a triply Ge-backbonded Ge dangling-bond defect with additional H close to where Al2O3 meets the (001) face of germanium (in the germanium, 0.3 Å away from interface 1 with Al2O3, top (001) face) was studied in HISS (remark: one site in one model; shallow levels aren't counted; a lower structure may be missing), where its stable charge q for EV ≤ EF ≤ EC of Ge equals 0.00 e.